compound & system & method & remark & result \\
\hline
Mo(110), with half a layer of O in threefold hollows (2×1) & reaction Hf(NMe2)4 → HfC6H18N3* + C2H6N* (Hf(NMe2)4 = tetrakis(dimethylamido)hafnium) at a full inhibitor layer of aniline (bound by aniline → C6H6N* + ½ H2; 3.9 per nm²), less one molecule per cell,, 1.82 nm² cell, gas at 10 Pa & transition-state theory on optB88-vdW//r2SCAN+rVV10 & not checked against measurements; from a constrained structure, not a true saddle; the inhibitors move aside, over an unknown barrier; the top may be a constrained point on the way into the layer; with estimated vibrations & log10 k_fwd (k_fwd in s⁻¹, adsorbed reactant) at 250 °C -12.0 \\
Cu(111) (clean surface) & reaction MoO2Cl2 → MoO2Cl* + Cl* at a full inhibitor layer of acetic acid (bound by AcOH → C2H3O2* + ½ H2; 6.7 per nm²), less one molecule per cell,, lateral cell area 1.48 nm², under 10 Pa of gas & transition-state theory on optB88-vdW//r2SCAN+rVV10 & not checked against measurements; a small barrier may precede the bound state; from a constrained structure, not a true saddle; the inhibitors move aside, over an unknown barrier; the top is only an upper limit; the top may be a constrained point on the way into the layer; with estimated vibrations & log10 k_fwd (k_fwd in s⁻¹, adsorbed reactant) at 400 °C 6.0; log10 of the site-normalised forward rate (s⁻¹) at 400 °C, reverse step neglected 1.0 \\